{"formula": "gas-phase dissociative electron attachment e⁻ + n-C5H12 → nBu⁻ + CH3", "case": "parent molecule: pentane", "xc": "PBE0-D3(BJ)//ωB97X-D3(BJ)", "remark": "not checked against measurements", "thermochemical threshold energy at 0 K [eV]": 3.83}
{"formula": "reaction ReOCl3(g) + e⁻ → ReOCl2⁻(g) + Cl(g)", "xc": "CCSD(T)//ωB97X-D3(BJ)", "remark": "not checked against measurements; some of this molecule's thresholds have a large triples correction", "thermochemical threshold energy at 0 K [eV]": 0.95}
{"formula": "the gas-phase dissociative electron attachment e⁻ + Ta(vinyl)Cl4 → Ta(vinyl)Cl3 + Cl⁻", "xc": "B2GP-PLYP-D3(BJ)//ωB97X-D3(BJ)", "remark": "not checked against measurements", "thermochemical threshold energy at 0 K [eV]": 0.37}
{"formula": "reaction RuO2Br2(g) + e⁻ → RuOBr2⁺(g) + O⁻(g) + e⁻", "xc": "PBE0-D3(BJ)//ωB97X-D3(BJ)", "remark": "not checked against measurements", "thermochemical threshold energy at 0 K [eV]": 11.71}
{"formula": "gas-phase dissociative ionization e⁻ + AlH2(tBu) → AlH(tBu) + H⁺ + 2 e⁻", "xc": "CCSD(T)//ωB97X-D3(BJ)", "remark": "not checked against measurements", "thermochemical threshold energy at 0 K [eV]": 17.17}
{"formula": "reaction RuF2Cl2(g) + e⁻ → RuF2Cl⁺(g) + Cl⁻(g) + e⁻", "xc": "B2GP-PLYP-D3(BJ)//ωB97X-D3(BJ)", "remark": "not checked against measurements; a ground state's spin is unsure", "thermochemical threshold energy at 0 K [eV]": 8.84}
{"formula": "SeCl + H⁻ channel of DEA to gaseous SeHCl", "xc": "CCSD(T)//ωB97X-D3(BJ)", "remark": "not checked against measurements", "thermochemical threshold energy at 0 K [eV]": 2.29}
{"formula": "gas-phase dissociative ionization e⁻ + CoCp(NH3) → Co(NH3)⁺ + Cp + 2 e⁻", "xc": "B2GP-PLYP-D3(BJ)//ωB97X-D3(BJ)", "remark": "not checked against measurements; spin-contaminated; an electronic state is unsure", "thermochemical threshold energy at 0 K [eV]": 10.19}
{"formula": "gas-phase dissociative ionization e⁻ + Ir(acac)(C2H4) → Ir(C2H4)⁺ + acac + 2 e⁻", "case": "acac: acetylacetonato", "xc": "B2GP-PLYP-D3(BJ)//ωB97X-D3(BJ)", "remark": "not checked against measurements", "thermochemical threshold energy at 0 K [eV]": 11.44}
{"formula": "reaction NbOCl3(g) + e⁻ → NbCl3⁺(g) + O⁻(g) + e⁻", "xc": "r2SCAN-D4//ωB97X-D3(BJ)", "remark": "not checked against measurements", "thermochemical threshold energy at 0 K [eV]": 14.04}
{"formula": "gas-phase ion-pair formation e⁻ + Hf(SiMe3)(OMe)3 → Hf(SiMe3)(OMe)2⁺ + OCH3⁻ + e⁻", "xc": "B2GP-PLYP-D3(BJ)//ωB97X-D3(BJ)", "remark": "not checked against measurements", "thermochemical threshold energy at 0 K [eV]": 9.64}
{"formula": "the gas-phase dissociative ionization e⁻ + SiFBrI2 → SiFI2⁺ + Br + 2 e⁻", "xc": "CCSD(T)//ωB97X-D3(BJ)", "remark": "not checked against measurements", "thermochemical threshold energy at 0 K [eV]": 11.29}
{"formula": "gas-phase EI fragmentation VCl3I + e⁻ → [VCl2I]⁺ + Cl + 2e⁻", "xc": "ωB97M-V//ωB97X-D3(BJ)", "remark": "not checked against measurements", "thermochemical threshold energy at 0 K [eV]": 12.10}
{"formula": "reaction SnF2(NH2)2(g) + e⁻ → SnF(NH2)2⁺(g) + F⁻(g) + e⁻", "xc": "B2GP-PLYP-D3(BJ)//ωB97X-D3(BJ)", "remark": "not checked against measurements", "thermochemical threshold energy at 0 K [eV]": 9.05}
{"formula": "the gas-phase dissociative electron attachment e⁻ + IrFCl → IrF + Cl⁻", "xc": "r2SCAN-D4//ωB97X-D3(BJ)", "remark": "not checked against measurements; includes a large, rough spin-orbit shift", "thermochemical threshold energy at 0 K [eV]": 0.70}
{"formula": "the gas-phase dissociative ionization e⁻ + (CF3)2CHOH → CF3CH(O)CF3 + H⁺ + 2 e⁻", "case": "parent molecule: hexafluoroisopropanol", "xc": "CCSD(T)//ωB97X-D3(BJ)", "thermochemical threshold energy at 0 K [eV]": 18.31}
{"formula": "gas-phase reaction e + Zr(SiCl3)Cl3 → Zr(SiCl3)Cl2 + Cl⁺ + 2e", "xc": "ωB97M-V//ωB97X-D3(BJ)", "remark": "not checked against measurements", "thermochemical threshold energy at 0 K [eV]": 17.46}
{"formula": "the gas-phase dissociative ionization e⁻ + GaH3(NHMe2) → GaH3 + HNMe2⁺ + 2 e⁻", "xc": "CCSD(T)//ωB97X-D3(BJ)", "remark": "not checked against measurements", "thermochemical threshold energy at 0 K [eV]": 9.40}
{"formula": "the gas-phase ion-pair formation e⁻ + 4-ClC6H4NH2 → C6H4Cl⁺ (SMILES Clc1cc[c]cc1) + NH2⁻ + e⁻", "case": "parent molecule: 4-chloroaniline", "xc": "CCSD(T)//ωB97X-D3(BJ)", "remark": "not checked against measurements", "thermochemical threshold energy at 0 K [eV]": 12.23}
{"formula": "gas-phase dissociative ionization e⁻ + CH2FCH=CH2 → allyl⁺ + F + 2 e⁻", "case": "parent molecule: 3-fluoropropene, allyl: allyl radical", "xc": "CCSD(T)//ωB97X-D3(BJ)", "thermochemical threshold energy at 0 K [eV]": 12.23}
{"formula": "gas-phase dissociative electron attachment e⁻ + TiCl3(OEt) → TiCl3⁻ + OEt", "xc": "r2SCAN-D4//ωB97X-D3(BJ)", "remark": "not checked against measurements; a structure keeps a stray imaginary mode", "thermochemical threshold energy at 0 K [eV]": 2.33}
{"formula": "the gas-phase dissociative ionization e⁻ + BH(CO) → BH⁺ + CO + 2 e⁻", "xc": "CCSD(T)//ωB97X-D3(BJ)", "remark": "not checked against measurements", "thermochemical threshold energy at 0 K [eV]": 11.38}
{"formula": "gas-phase dissociative electron attachment e⁻ + RuCp2 → RuCp + Cp⁻", "xc": "B2GP-PLYP-D3(BJ)//ωB97X-D3(BJ)", "remark": "not checked against measurements", "thermochemical threshold energy at 0 K [eV]": 4.46}
{"formula": "the gas-phase ion-pair formation e⁻ + CCl3I → CCl2I⁺ + Cl⁻ + e⁻", "xc": "r2SCAN-D4//ωB97X-D3(BJ)", "remark": "not checked against measurements", "thermochemical threshold energy at 0 K [eV]": 6.89}
{"formula": "fragmentation of a free NiH molecule into the Ni⁻ anion and atomic hydrogen upon electron capture", "xc": "r2SCAN-D4//ωB97X-D3(BJ)", "remark": "not checked against measurements; the double hybrid and the other functionals disagree", "thermochemical threshold energy at 0 K [eV]": 1.82}
{"formula": "the gas-phase dissociative ionization e⁻ + SnMe2(SiH3) → SnMe2 + SiH3⁺ + 2 e⁻", "xc": "r2SCAN-D4//ωB97X-D3(BJ)", "remark": "not checked against measurements", "thermochemical threshold energy at 0 K [eV]": 9.99}
{"formula": "gas-phase dissociative electron attachment e⁻ + HfCpCl3 → HfCl3 + Cp⁻", "xc": "PBE0-D3(BJ)//ωB97X-D3(BJ)", "remark": "not checked against measurements", "thermochemical threshold energy at 0 K [eV]": 2.71}
{"formula": "the gas-phase dissociative ionization e⁻ + InMe(dmp) → InMe + dmp⁺ (rearranged) + 2 e⁻", "case": "dmp: 3-dimethylaminopropyl", "xc": "ωB97M-V//ωB97X-D3(BJ)", "remark": "not checked against measurements", "thermochemical threshold energy at 0 K [eV]": 6.48}
{"formula": "gas-phase dissociative electron attachment e⁻ + PMe2Ph → PMePh⁻ + CH3", "xc": "r2SCAN-D4//ωB97X-D3(BJ)", "remark": "not checked against measurements", "thermochemical threshold energy at 0 K [eV]": 1.41}
{"formula": "gas-phase ion-pair formation e⁻ + As(NMe2)2 → As(NMe2)⁺ + NMe2⁻ + e⁻", "xc": "r2SCAN-D4//ωB97X-D3(BJ)", "remark": "not checked against measurements", "thermochemical threshold energy at 0 K [eV]": 8.63}
{"formula": "gas-phase electron-impact dissociative ionization e + Si(CF3)Cl2 → SiCl2⁺ + CF3 + 2e", "xc": "PBE0-D3(BJ)//ωB97X-D3(BJ)", "remark": "not checked against measurements", "thermochemical threshold energy at 0 K [eV]": 11.20}
{"formula": "the gas-phase dissociative electron attachment e⁻ + Mo(iPrCp)H2 → Mo(iPrCp)H⁻ + H", "xc": "r2SCAN-D4//ωB97X-D3(BJ)", "remark": "not checked against measurements; a ground state's spin is unsure", "thermochemical threshold energy at 0 K [eV]": 1.85}